## amorphous multicomponent oxide with In, Ga and Zn cations in a mole ratio of 3:2:1, Ga atom (bonded to 5 O; 3.77 Å from the defect) at interstitial H (charge -1; as H on metal; nearest metals Zn at 1.7 Å, Zn at 1.8 Å, Ga at 3.1 Å, Zn at 3.1 Å and Ga at 3.2 Å)
HSE06 on r2SCAN geometries results
remark: such values missed their lab check; a learned potential made the glass; usually not the lowest form at this charge
C_Q (e²qQ/h) of ⁷¹Ga: 9.8 MHz

## amorphous In-Ga oxide (In:Ga = 1:1), Ga atom (bonded to 4 O; 3.89 Å from the defect) at an O vacancy holding two H (charge +2; as one H on metal and a hydroxyl; the missing O was bonded to 3 In and 1 Ga; nearest metals In at 2.0 Å, In at 2.2 Å, Ga at 2.4 Å, In at 2.8 Å and In at 3.8 Å)
r2SCAN meta-GGA results
remark: such values missed their lab check; a learned potential made the glass
C_Q (e²qQ/h) of ⁷¹Ga: -27.6 MHz
electric-field-gradient (EFG) asymmetry η: 0.65

## amorphous In-Ga-Zn oxide (In:Ga:Zn = 2:1:3), Ga atom (bonded to 5 O at 1.85 to 2.00 Å), defect-free, quenched sample 6
r2SCAN with semicore states results
remark: such values missed their lab check; a learned potential made the glass
C_Q (e²qQ/h) of ⁷¹Ga: 15.9 MHz

## amorphous gallium-zinc oxide (2:1 Ga:Zn), Ga atom (bonded to 5 O; to 4 O without the defect; 2.43 Å from the defect) at interstitial H (charge -1; as a hydroxyl; nearest metals Ga at 2.4 Å, Ga at 2.4 Å, Ga at 2.7 Å, Zn at 2.8 Å and Ga at 3.1 Å)
r2SCAN meta-GGA results
remark: such values missed their lab check; a learned potential made the glass; metals trap two of the electrons; includes a lasting rearrangement of the glass
C_Q (e²qQ/h) of ⁷¹Ga: -11.4 MHz
electric-field-gradient (EFG) asymmetry η: 0.73

## amorphous Ga2O3, Ga atom (bonded to 5 O at 1.90 to 2.00 Å), defect-free, quenched sample 7
LAK on r2SCAN geometries results
remark: such values missed their lab check; a learned potential made the glass
C_Q (e²qQ/h) of ⁷¹Ga: 17.9 MHz

## amorphous Ga-Zn oxide (Ga:Zn = 1:5), Ga atom (bonded to 4 O; 3.97 Å from the defect) at interstitial H (charge -1; as H on metal; nearest metals Zn at 1.7 Å, Zn at 1.8 Å, Zn at 2.8 Å, Zn at 3.3 Å and Zn at 3.4 Å)
LAK on r2SCAN geometries results
remark: such values missed their lab check; a learned potential made the glass; usually not the lowest form at this charge
C_Q (e²qQ/h) of ⁷¹Ga: 13.0 MHz

## amorphous gallium-zinc oxide (5:1 Ga:Zn), Ga atom (bonded to 4 O at 1.83 to 1.89 Å), quenched structure 7, no defects
r2SCAN with semicore states results
remark: such values missed their lab check; a learned potential made the glass
C_Q (e²qQ/h) of ⁷¹Ga: -21.6 MHz

## amorphous In-Ga oxide (In:Ga = 3:1), Ga atom (bonded to 5 O; to 6 O without the defect; 2.17 Å from the defect) at an O vacancy holding one H (charge +1; as H on metal; the missing O was bonded to 3 In and 1 Ga; nearest metals In at 2.1 Å, Ga at 2.2 Å, In at 2.2 Å, In at 2.5 Å and In at 3.4 Å)
r2SCAN meta-GGA results
remark: such values missed their lab check; a learned potential made the glass
C_Q (e²qQ/h) of ⁷¹Ga: -16.2 MHz
electric-field-gradient (EFG) asymmetry η: 0.86

## amorphous multicomponent oxide with In, Ga and Zn cations in a mole ratio of 1:2:1, Ga atom (bonded to 5 O at 1.85 to 2.15 Å), quenched structure 7, no defects
LAK on r2SCAN geometries results
remark: such values missed their lab check; a learned potential made the glass
C_Q (e²qQ/h) of ⁷¹Ga: -23.1 MHz

## amorphous multicomponent oxide with In, Ga and Zn cations in a mole ratio of 1:4:1, Ga atom (bonded to 4 O; 3.91 Å from the defect) at an O vacancy (charge 0; the missing O was bonded to 1 In and 2 Ga; nearest metals Ga at 1.3 Å, In at 1.9 Å, Ga at 2.0 Å, Zn at 3.3 Å and Ga at 3.4 Å)
LAK on r2SCAN geometries results
remark: such values missed their lab check; a learned potential made the glass
C_Q (e²qQ/h) of ⁷¹Ga: 13.2 MHz

## amorphous In-Ga-Zn oxide (In:Ga:Zn = 1:3:2), Ga atom (neighbours O at 1.84, 1.88, 2.05 and 2.08 Å; H at 1.63 Å; nearest metal Zn at 2.89 Å; 1.63 Å from the defect) at an O vacancy holding two H (charge 0; as two H on metals; the missing O was bonded to 2 Ga and 2 Zn; nearest metals Zn at 1.9 Å, Ga at 2.0 Å, Ga at 2.1 Å, Zn at 2.4 Å and Zn at 3.4 Å)
r2SCAN meta-GGA results
remark: such values missed their lab check; a learned potential made the glass
C_Q (e²qQ/h) of ⁷¹Ga: 16.6 MHz
electric-field-gradient (EFG) asymmetry η: 0.11

## amorphous In-Ga oxide (In:Ga = 2:1), Ga atom (bonded to 5 O; 2.82 Å from the defect) at an O vacancy holding one H (charge +1; as H on metal; the missing O was bonded to 1 In and 2 Ga; nearest metals In at 1.6 Å, Ga at 1.9 Å, Ga at 3.2 Å, In at 3.2 Å and Ga at 3.3 Å)
LAK on r2SCAN geometries results
remark: such values missed their lab check; a learned potential made the glass; includes a lasting rearrangement of the glass
C_Q (e²qQ/h) of ⁷¹Ga: 16.5 MHz

## amorphous indium-gallium oxide (1:5 In:Ga), Ga atom (bonded to 4 O; to 5 O without the defect; 3.16 Å from the defect) at interstitial H (charge +1; as a hydroxyl; nearest metals Ga at 2.3 Å, Ga at 2.5 Å, Ga at 2.5 Å, Ga at 2.7 Å and Ga at 3.2 Å)
LAK on r2SCAN geometries results
remark: such values missed their lab check; a learned potential made the glass
C_Q (e²qQ/h) of ⁷¹Ga: -23.6 MHz

## melt-quenched amorphous InGaZnO4 (quench rate 3 K/ps), Ga atom (bonded to 4 O; 3.89 Å from the defect) at an O vacancy holding one H (charge -1; as H on metal; the missing O was bonded to 2 In and 1 Zn; nearest metals In at 1.8 Å, In at 1.9 Å, Zn at 2.2 Å, Ga at 3.3 Å and Zn at 3.5 Å)
r2SCAN meta-GGA results
remark: such values missed their lab check; a learned potential made the glass; it may ionize in a larger cell; metals trap two of the electrons, and in HSE06 such forms are almost never as stable as charge +1
C_Q (e²qQ/h) of ⁷¹Ga: -9.0 MHz
electric-field-gradient (EFG) asymmetry η: 0.19

## amorphous gallium-zinc oxide (1:1 Ga:Zn), Ga atom (bonded to 4 O; 3.71 Å from the defect) at an O vacancy holding one H (charge -1; as H on metal; the missing O was bonded to 2 Ga and 1 Zn; nearest metals Ga at 1.2 Å, Ga at 1.8 Å, Zn at 2.1 Å, Ga at 3.4 Å and Ga at 3.7 Å)
HSE06 on r2SCAN geometries results
remark: such values missed their lab check; a learned potential made the glass; metals trap two of the electrons
C_Q (e²qQ/h) of ⁷¹Ga: 16.0 MHz

## amorphous multicomponent oxide with In, Ga and Zn cations in a mole ratio of 2:1:2, Ga atom (bonded to 4 O; 3.94 Å from the defect) at an O vacancy (charge +2; the missing O was bonded to 2 In and 1 Zn; nearest metals In at 2.2 Å, In at 2.3 Å, Zn at 2.5 Å, Zn at 2.9 Å and Ga at 3.5 Å)
HSE06 on r2SCAN geometries results
remark: such values missed their lab check; a learned potential made the glass
C_Q (e²qQ/h) of ⁷¹Ga: -18.6 MHz

## amorphous indium-gallium oxide (1:2 In:Ga), Ga atom (bonded to 5 O at 1.85 to 2.05 Å), quenched structure 6, no defects
r2SCAN with semicore states results
remark: such values missed their lab check; a learned potential made the glass
C_Q (e²qQ/h) of ⁷¹Ga: 13.7 MHz

## amorphous gallium-zinc oxide (1:2 Ga:Zn), Ga atom (bonded to 4 O; 3.06 Å from the defect) at an O vacancy (charge +2; the missing O was bonded to 3 Zn; nearest metals Zn at 1.8 Å, Zn at 1.9 Å, Ga at 3.0 Å, Ga at 3.1 Å and Ga at 3.2 Å)
HSE06 on r2SCAN geometries results
remark: such values missed their lab check; a learned potential made the glass; includes a lasting rearrangement of the glass
C_Q (e²qQ/h) of ⁷¹Ga: 12.0 MHz

## amorphous In-Ga-Zn oxide (In:Ga:Zn = 1:1:4), Ga atom (bonded to 4 O; 2.95 Å from the defect) at an O vacancy (charge +2; the missing O was bonded to 1 Ga and 3 Zn; nearest metals Ga at 1.8 Å, Zn at 2.0 Å, Zn at 2.3 Å, Zn at 2.5 Å and Ga at 2.9 Å)
HSE06 on r2SCAN geometries results
remark: such values missed their lab check; a learned potential made the glass
C_Q (e²qQ/h) of ⁷¹Ga: 23.5 MHz